At the PBE level, a sheet of ZrSe3 shows an ionization potential of 5.36 eV.
At the PBE level, SnSi₂O₆ (space group #5) shows a formation energy per atom of -2.30 eV/atom.
At the PBEsol level, the (0 1 0) surface plane of gamma-AlH₃ (slab thickness = 7.3 Å) (remark: doubtful: the cells may differ in a second way, such as a distortion that only some of them made, so their differences needn't come from the stated change) shows a film thickness (nucleus to nucleus) of 7.190 angstrom.
At the r²SCAN level, a Hf atom occupying a Ti lattice site in β-Ti₃Au (space group #223) (doped with 8.33% hafnium) shows a density of states N(E) averaged over approximately EF ± 0.4 eV of 0.988 states/eV per atom.
At the PBEsol level, a Ga atom occupying a Si lattice site (next to 4 C) in Si₄C₃Ge (space group #6) (sublattice concentration 1/16) shows a substitution energy of -0.48 eV.
According to HSE06@PBE, the (11-20) surface plane of Ga₃P₂As (space group #156) (slab thickness = 3.9 Å) has a calculated smallest direct gap of 2.660 eV.
According to LDA, a neutral Ni vacancy in delta-Al₃Ni₂ (space group #164) (30-atom simulation cell) has a density of states N(E) averaged over approximately EF ± 0.4 eV of 0.294 states/eV per atom.
At the MACE-MPA-0 (machine-learned potential) level, Hf2TiSi3O12 (space group P2) shows a GH of 23.65 GPa, a Young's modulus (Voigt–Reuss–Hill average) of 63.13 GPa, a max. Γ phonon freq. (computed cell) of 1004 1/cm, a polycrystalline Poisson's ratio ν (Hill average) of 0.334, a longitudinal wave velocity of the polycrystalline aggregate of 4.926 km/s and a transverse acoustic velocity vT in polycrystalline form of 2.457 km/s.